Crystal, Symmetry, Theory, Result
CuGeSbO5, C2/c, r2SCAN meta-GGA, compression modulus 124 GPa
Ta2NbMoB4, Amm2, r2SCAN meta-GGA, stiffness coefficient c11 581 GPa; stiffness coefficient c12 185 GPa; stiffness coefficient c13 147 GPa; stiffness coefficient c22 523 GPa; stiffness coefficient c23 172 GPa; stiffness coefficient c33 580 GPa
Na2Mg(SO4)2·4H2O, P21/c, r2SCAN meta-GGA, stiffness coefficient c46 -3.3 GPa
CoPd7, Fm-3m, r2SCAN meta-GGA, formation energy 0.0 eV atom⁻¹
Li2HfPd2, I4/mmm, r2SCAN meta-GGA, formation energy -0.5 eV atom⁻¹
RbYbCoO3, Cmcm, HSE06 hybrid DFT, size of the largest magnetic moment inside any cobalt atomic sphere 2.40 μ_B; size of the largest magnetic moment inside any ytterbium atomic sphere 0.97 μ_B
Ba2Au2In3, C2/m, r2SCAN meta-GGA, stiffness coefficient c44 18.7 GPa; stiffness coefficient c55 14.7 GPa; stiffness coefficient c66 22.3 GPa; stiffness coefficient c15 1.4 GPa; stiffness coefficient c25 1.1 GPa; stiffness coefficient c35 5.0 GPa
C24H23NO5S, P1, r2SCAN+rVV10 shifted to the HSE06 gap, "n (λ = 589 nm, E at 43° to a) 1.62; RI at 589 nm (vibration direction 41° from b) 1.88; refractive index at 589 nm at 32° to the c axis 1.98"